GGA-PBEsol run on GaAsS₃Se (P1, no. 1), neutral helium interstitial, 36-site supercell, all Δμ = 0 relative to the elemental phases finished: ΔE_f = 0.5 eV
DFT-LDA run on Bi₂FeO₆ (P4₂/mnm, no. 136) finished: DOS near E_F (about ±0.4 eV) = 0.406 states/eV per atom, DOS spin polarization near E_F = 3.83 %, highest spin magnetic moment among all atomic sites = 3.343 Bohr magnetons
HSE run on RhAsTe(001) slab (P2₁3, no. 198), film thickness 12.3 Å finished: ionization potential = 5.1 eV
r²SCAN run on NiBaSb(001) slab (P2₁3, no. 198), film thickness 3.4 Å finished: electron work function = 3.0 eV
r²SCAN run on Nb₂Ta₂C₃, slab model of the (112̄0) surface, slab thickness of about 8 Å, indexed in the ordered cell, Ta atoms nearest the surface replaced with W finished: DOS near E_F (about ±0.2 eV) = 0.480 states/eV per atom
GGA-PBEsol run on Cs2CeI3Br3 (P1) finished: mixing energy relative to Cs₂CeBr₆ and Cs₂CeI₆ in the P3̄m1 structure = 4.994 meV per atom
r²SCAN run on Hf₃GeCN (P3̄m1, no. 164), aluminum substituting for germanium, site fraction 1/6 finished: DOS near E_F (about ±0.4 eV) = 0.279 states/eV per atom
GGA-PBEsol run on Cu₅Pd₆Ta(010) slab (Cmmm, no. 65), film thickness 5.9 Å finished: electron work function = 4.8 eV
HSE run on CdHgZnSe3 (P1), neutral Zn vacancy (site 1 of 2), 24-atom cell (remark: doubtful) finished: M_tot per cell = 0.500 Bohr magnetons, highest spin magnetic moment among all atomic sites = 0.170 Bohr magnetons
rVV10 run on Sn3S4Se2 (R3), sheet, 2 layers finished: energy of cleavage = 0.4 J/m^2
HSE run on stannite Cu2CdSiTe4 (I-42m), (100) surface, 12.2 Å film finished: ionization potential = 5.7 eV
r²SCAN run on Sr2Pd4Zn3Al (P-4m2), neutral Pd vacancy (site 1 of 3), 30-atom cell finished: DOS near E_F (about ±0.4 eV) = 0.379 states/eV per atom
SOGGA run on Mg2HgZn2Se5 (I-4m2), (100) surface, 6.2 Å film finished: CBM depth below vacuum = 3.9 eV
r2SCAN+SOC run on Sc₄AsBi₃ (Cmmm, no. 65), neutral bismuth-site vacancy (site 2 of 2), 32-site supercell, all Δμ = 0 relative to the elemental phases (remark: doubtful: it includes the strain energy of another functional's geometry) finished: ΔE_f = 2.8 eV
HSE run on ullmannite-type IrSbS(001) slab, film thickness 15.1 Å finished: calculated band-gap energy = 1.1 eV
r²SCAN run on Pt₂Ge (P31m, no. 157), niobium substituting for platinum (11-fold site), site fraction 1/18 finished: DOS near E_F (about ±0.4 eV) = 0.316 states/eV per atom
mBEEF run on Al₉CuMoW (P312, no. 149), tin substituting for aluminum (site 4 of 4), site fraction 1/27 (remark: doubtful: it includes the strain energy of another functional's geometry) finished: substitutional energy = 0.9 eV
r²SCAN run on Zn₆IrCa₂ (P3̄m1, no. 164) finished: atomic volume = 18 Å³/atom
HSEsol run on Fe₂CaSiP (I4mm, no. 107), neutral calcium-site vacancy, 25-atom host supercell (remark: doubtful: the cells may be in different spin or electronic states, so their differences needn't come from the stated change) finished: DOS near E_F (about ±0.4 eV) = 0.237 states/eV per atom, M_tot per cell = 24.91 Bohr magnetons
r2SCAN+SOC run on Zr2Zn3 (P4/mbm), neutral Zn vacancy (4-fold site), 30-atom cell, Zr-rich (remark: doubtful: it includes the strain energy of another functional's geometry) finished: ΔE_f = 1.9 eV
HSE run on AlCs₂F₅ (P4/mmm, no. 123), silicon substituting for aluminum, site fraction 1/4 (remark: doubtful: the moment doesn't fit the electron count, so bands are partly filled on this k-mesh) finished: calculated widest gap in the density of states around E_F = 7.144 eV, calculated E_LUMO − E_HOMO = 0.000 eV, M_tot per cell = 0.749 Bohr magnetons, highest spin magnetic moment among all atomic sites = 0.005 Bohr magnetons
PET-OMat-S (machine-learned potential) run on SnPb₂S₂Te (P3̄m1, no. 164) finished: formation energy per atom = -0.4 eV per atom
HSE run on Nb5VMo6Si4 (C2) finished: DOS near E_F (about ±0.4 eV) = 0.308 states/eV per atom, mixing energy relative to V₃Mo₃Si₂ and Nb₃Mo₃Si₂ in the R32 structure = 11.83 meV per atom
GGA-PBEsol run on CoNbTaSi₂ (Imm2, no. 44) (remark: doubtful: it relaxed to a cell whose proportions differ from the given one's by over 8%) finished: transverse wave speed c_T in a polycrystalline solid = 3.859 km s⁻¹, θ_D^el = 531.8 K
GGA-PBEsol run on Tl₂ScSbTe₄ (P2/m, no. 10), lead substituting for antimony, site fraction 1/4 finished: calculated E_LUMO − E_HOMO = 0.000 eV
PBEsol+DMFT run on B2 AlIr (Pm3̄m, no. 221), palladium substituting for aluminum, site fraction 1/16 finished: largest screened d-shell local moment in the paramagnetic phase = 0.021 Bohr magnetons, largest unscreened (instantaneous) d-shell local moment = 0.704 Bohr magnetons
r²SCAN run on Pb₂NiPtO₆ (R3, no. 146) (remark: not the ground state) finished: DOS near E_F (about ±0.4 eV) = 0.239 states/eV per atom, DOS spin polarization near E_F = -12.57 %, highest spin magnetic moment among all atomic sites = 1.633 Bohr magnetons
r²SCAN run on Cd₂Cu₉Ca(100) slab (P4/mbm, no. 127), film thickness 4.1 Å finished: electron work function = 4.4 eV
DFT-LDA run on SnSi4Ge5 (Imm2), neutral Si vacancy (site 3 of 4), 30-atom cell, from the pure elements (remark: doubtful: it includes the strain energy of another functional's geometry) finished: ΔE_f = 3.0 eV
r2SCAN+SOC run on Al₄Mo (Cm, no. 8), platinum substituting for molybdenum (10-fold site), site fraction 1/6 finished: DOS near E_F (about ±0.4 eV) = 0.272 states/eV per atom
HSE run on W₃TaSe₅Te₃ (P3m1, no. 156), chlorine substituting for selenium (site 1 of 5), site fraction 1/15 finished: DOS near E_F (about ±0.4 eV) = 0.274 states/eV per atom
HSE06+D3(BJ) run on SiTeS (C2, no. 5) finished: calculated band-gap energy = 1.6 eV